At the RPBE level, C11b-MoSi2 (112)[1-10] STGB with interstitial O (one impurity atom per 0.82 nm²) (remark: not checked against measurements) shows a segregation energy from an interstitial site in bulk MoSi2 (negative if bound) (most stable site) of -1.64 eV. At the r2SCAN level, interstitial H at the metastable form of the coincidence interface of tetragonal MoSi2(110) with O-terminated α-quartz SiO2(0001) (lowest-energy interstitial position, area per solute 1.59 nm², commensurate at 9:7 surface cells, twist angle of 19°, in-plane strains of 4.4% and 4% in SiO2) (remark: not checked against measurements; an idealized interface, with no sites tried inside the SiO2; the partner has distorted; the clean interface may be only metastable; the host has moments that may be an artifact) shows a segregation energy from an interstitial site in bulk MoSi2 (negative if bound) of -1.92 eV. At the PBEsol level, interstitial B at the MoSi2(110)/TaN(0001) coincidence interface (tetragonal MoSi2, Ta-terminated WC-type TaN) (solute coverage 1 atom per 0.71 nm², 4:9 coincidence cell, 0.1° rotation, TaN strained 2.8% and 2.5%) (remark: not checked against measurements; an idealized interface, with no sites tried inside the TaN) shows a segregation energy from an interstitial site in bulk MoSi2 (negative if bound) (most stable site) of -2.13 eV. At the r2SCAN level, interstitial F at the coincidence interface of tetragonal MoSi2(110) with β-Si3N4(0001) (lowest-energy interstitial position, area per solute 0.53 nm², commensurate at 3:1 surface cells, twist angle of 29.9°, in-plane strains of 3.1% and 2.8% in Si3N4) (remark: not checked against measurements; an idealized interface, with no sites tried inside the Si3N4) shows a segregation energy from an interstitial site in bulk MoSi2 (negative if bound) of -5.20 eV.